crystal  case  functional  remark  result
the reaction CH3CH(CH3)OH* → CH3C(CH3)OH* + H* on Ir(111) precovered with 1.9 hfac per nm²  1.61 nm² cell, hfac: hexafluoroacetylacetonate  rev-vdW-DF2  this method missed its lab check on clean surfaces' barriers; the barrier may be too low, as DFT didn't follow the whole path; any barrier to entering the layer is left out  energy of the transition state relative to the gas-phase reactant -0.43 eV
reaction NiCp2* → Ni(Cp)* + (Cp)* on Ni/Si-terminated NiSi(111) precovered with 2.6 H per nm²  1.54 nm² cell  r²SCAN+rVV10//rev-vdW-DF2  the same calculation in rev-vdW-DF2 missed its lab check on clean surfaces' barriers; any barrier to entering the layer is left out; DFT didn't follow the whole path  energy of the transition state relative to the gas-phase reactant 0.09 eV
the reaction N2* → 2 N* on Si-terminated NbSi2(10-12) precovered with 5.9 N per nm²  1.53 nm² cell  r²SCAN+rVV10//rev-vdW-DF2  the same calculation in rev-vdW-DF2 missed its lab check on clean surfaces' barriers; the surface itself rearranges; counts from the reactant's rearranged layer  energy of the transition state relative to the gas-phase reactant 0.52 eV; energy of the transition state less that on the clean surface, both relative to the gas 0.29 eV
reaction Rh(acac)(cod)* → Rh(acac)* + cod* on Rh(111) precovered with 7.6 O per nm²  1.57 nm² cell, acac: acetylacetonate, cod: 1,5-cyclooctadiene  r²SCAN+rVV10//rev-vdW-DF2  the same calculation in rev-vdW-DF2 missed its lab check on clean surfaces' barriers; the layer has a lower arrangement that the search missed; the layer rearranges into a higher form than its reference, and a lower one may exist; the search may have missed a lower arrangement of the layer; only an estimate, as no saddle converged; the slab's lower magnetic state isn't used  energy of the transition state relative to the gas-phase reactant -0.78 eV
the reaction Si2Cl6* → 2 SiCl3* on Co/Si-terminated CoSi(100) precovered with 2.6 CH2CHCH2 per nm²  1.17 nm² cell  r²SCAN+rVV10//rev-vdW-DF2  the same calculation in rev-vdW-DF2 missed its lab check on clean surfaces' barriers; the slab's lower magnetic state isn't used  energy of the transition state relative to the gas-phase reactant 0.06 eV; energy of the transition state less that on the clean surface, both relative to the gas 1.57 eV
surface reaction HCOOH* → HCO* + OH* on Mo(110) precovered with 2.3 (Cp)/nm²  1.75 nm² cell  r²SCAN+rVV10//rev-vdW-DF2  the same calculation in rev-vdW-DF2 missed its lab check on clean surfaces' barriers; any barrier to entering the layer is left out  energy of the transition state relative to the gas-phase reactant -1.70 eV
the reaction chd* → cyclo[CH2CHCHCHCHCH]* + H* on Ru(0001) precovered with 1.3 PhEt per nm²  1.59 nm² cell, PhEt: ethylbenzene, chd: 1,3-cyclohexadiene  optB88-vdW//rev-vdW-DF2  the same calculation in rev-vdW-DF2 missed its lab check on clean surfaces' barriers; any barrier to entering the layer is left out  energy of the transition state relative to the gas-phase reactant -1.83 eV
reaction Al(N(CH3)2)3* → Al(N(CH3)2)2* + N(CH3)2* on Al/Ni-terminated NiAl(110) precovered with 2.4 dmap per nm²  1.64 nm² cell, dmap: 1-dimethylamino-2-propoxide  RPBE//rev-vdW-DF2  the layer has a lower arrangement that the search missed; the surface itself rearranges; the layer rearranges into a higher form than its reference, and a lower one may exist; any barrier to entering the layer is left out  energy of the transition state relative to the gas-phase reactant 2.19 eV